Simulation summary

* adsorbed copper cluster of 4 atoms on single-layer WS2, unreacted with the surface: rev-vdW-DF2 (remark: the same calculation in r2SCAN+rVV10 missed its lab check) energy of the heaped or upright form less the flat-lying form 0.00 eV
* Ag 2-atom cluster on α-cristobalite SiO2(101) with 4.9 F per square nanometre, unreacted with the surface: r²SCAN+rVV10 (remark: this method missed its lab check) energy of the heaped or upright form less the flat-lying form 0.00 eV
* a 3-atom Ta cluster on bare AlN(10-10), unreacted with the surface: PBEsol (remark: the same calculation in r2SCAN+rVV10 missed its lab check; the flat form isn't level) energy of the heaped or upright form less the flat-lying form 1.83 eV
* a 2-atom Pt cluster on monolayer MoS2, unreacted with the surface: PBEsol (remark: the same calculation in r2SCAN+rVV10 missed its lab check) energy of the heaped or upright form less the flat-lying form 1.05 eV